TiZr$_3$Pb$_4$O$_{12}$ (space group P1), Vac$_\text{Zr}$, site 1a at 0.14 0.69 0.37 by r2SCAN with HSE06 band edges → number of unpaired spins in charge state +2 0.00
double perovskite UMgSr$_2$O$_6$, Mg$_\text{U}$ by r2SCAN with HSE06 band edges → number of unpaired spins in charge state 0 2
Tl$_3$BS$_3$ (space group P2$_1$/m), B$_\text{i}$ by r2SCAN with HSE06 band edges (remark: further charges may be stable) → number of unpaired spins in charge state +1 0.00
LaNbO4 (space group I41/a), O vacancy by r2SCAN with HSE06 band edges → number of unpaired spins in charge state -2 2
TiO$_2$-II (space group Pbcn), O$_\text{i}$ by r2SCAN with HSE06 band edges → number of unpaired spins in charge state +2 0.00, number of unpaired spins in charge state +1 1, number of unpaired spins in charge state 0 0.00, number of unpaired spins in charge state -2 0.00
Ca$_4$GeN$_4$ (space group P2$_1$/c), N$_\text{i}$ by r2SCAN with HSE06 band edges (remark: further charges may be stable) → number of unpaired spins in charge state +3 0.00
Ca4NiO6 (space group R-3c), Ni on Ca's site, site 6a at 0 0 0.25 by r2SCAN with HSE06 band edges (remark: further charges may be stable) → number of unpaired spins in charge state +2 0.00, number of unpaired spins in charge state 0 2
PtSm2BaO5 (space group P4/mbm), vanadium substituting for Pt by r2SCAN with HSE06 band edges (remark: further charges may be stable) → number of unpaired spins in charge state -3 2